Calculated properties

When the reaction [C8H17O3P]H* + RuO4 → [C8H17O3P]RuO3(OH)* at a full inhibitor layer of octylphosphonic acid (bound by OctPO3H2 → PC8H18O3* + ½ H2; 5.0 per nm²) on bare TiN(100) surface (1.78 nm² cell) is calculated with r2SCAN+rVV10 (remark: its electronic state is in doubt), the smaller reactive H-O separation at the transition state is 1.03 Å, the longer of the two H-O distances involved in the reaction at the transition state is 1.57 Å and the reacting Ru–O bond distance at the saddle point is 3.13 Å. We ran r2SCAN+rVV10 on the reaction [C4H10O3Si]H* + RuO4 → [C4H10O3Si]ORuO2(OH)* at a full inhibitor layer of butyltrihydroxysilane (bound by Si(nBu)(OH)3 → SiC4H11O3* + ½ H2; 5.4 per nm²) on bare Cu(111) (1.48 nm² cell) (remark: the reference layer relaxed to a lower form) and found that its reacting H–O bond distance at the saddle point is 1.12 Å, its reacting C–O bond distance at the saddle point is 2.45 Å and its reacting C–H bond distance at the saddle point is 1.48 Å. We ran r2SCAN+rVV10 on the reaction Ru(EtCp)2 → C14H17Ru* + H* (by C-H scission; Ru(EtCp)2 = bis(ethylcyclopentadienyl)ruthenium) at a full inhibitor layer of bis(dimethylamino)dimethylsilane (bound by SiMe2(NMe2)2 + H* → SiC4H12N* + C2H7N; 1.9 per nm²) on model Ru native oxide: disordered RuO$_2$ overlayer on Ru(0001), 3.8 OH per nm² (1.57 nm² cell) (remark: an unconfirmed saddle; one patch of a glass that a learned potential made) and found that its reacting H–O bond distance at the saddle point is 1.12 Å, its reacting C–H bond distance at the saddle point is 1.52 Å and its reacting C–Ru bond distance at the saddle point is 3.34 Å. We ran r2SCAN+rVV10 on the reaction O-H* + Hf(OiPr)4 → O-Hf(OiPr)3* + iPrOH (Hf(OiPr)4 = tetraisopropoxohafnium) at a full inhibitor layer of bis(dimethylamino)dimethylsilane (bound by SiMe2(NMe2)2 + H* → SiC4H12N* + C2H7N; 1.7 per nm²) on amorphous HfO$_2$ with 6.7 OH/nm² (1.19 nm² cell) (remark: a surface atom is drawn up, over an unknown barrier; one patch of a glass that a learned potential made) and found that its smaller reactive H-O separation at the transition state is 1.22 Å, its longer of the two H-O distances involved in the reaction at the transition state is 1.22 Å, its smaller reactive Hf-O separation at the transition state is 2.10 Å and its longer of the two Hf-O distances involved in the reaction at the transition state is 2.18 Å. When the reaction O-H* + MoO2(acac)2 → O-MoO2(acac)* + Hacac (MoO2(acac)2 = bis(acetylacetonato)dioxomolybdenum) at a full inhibitor layer of bis(dimethylamino)dimethylsilane (bound by SiMe2(NMe2)2 + H* → SiC4H12N* + C2H7N; 1.8 per nm²) on amorphous Al$_2$O$_3$ with 7.2 OH/nm² (1.11 nm² cell) is calculated with r2SCAN+rVV10 (remark: an unconfirmed saddle; one patch of a glass that a learned potential made; the slab has a lower form), the smaller reactive H-O separation at the transition state is 0.97 Å, the longer of the two H-O distances involved in the reaction at the transition state is 1.84 Å, the TS Mo–O distance (reacting, shortest of 3) is 2.08 Å and the longest of 3 reacting Mo–O distances in the TS geometry is 2.70 Å. We ran r2SCAN+rVV10 on the reaction O-H* + RuO4 → O-RuO3(OH)* at a full inhibitor layer of (dimethylamino)dimethyl(octyl)silane (bound by SiMe2(nOct)(NMe2) + H* → SiC10H23* + C2H7N; 2.8 per nm²) on amorphous SiO$_2$ with 4.1 OH/nm² (1.45 nm² cell) (remark: an unconfirmed saddle; one patch of a glass that a learned potential made; the slab has a lower form) and found that its smaller reactive H-O separation at the transition state is 1.09 Å, its longer of the two H-O distances involved in the reaction at the transition state is 1.37 Å and its reacting Ru–O bond distance at the saddle point is 2.18 Å.